With DFT-r2SCAN, we obtain for the point defect As_Se (next to 3 Cr and 1 Cu) in CuInCr4Se8 (space group I-4m2, tetragonal) (1-in-16 replacement) an average DOS within approximately ±0.4 eV of the Fermi level of 0.131 states/eV per atom, a near-E_F spin polarization of 76.46 %, a net spin magnetic moment per cell of 22.97 μB and a highest spin moment of any atom of 3.124 μB. Calculations on the (101) surface of LaRhAsF (space group P4/nmm) (3.6 Å film) with DFT-r2SCAN (remark: doubtful: the gap is so narrow that the bands may be crossed or inverted) yield a theoretical band gap of 0.05 eV.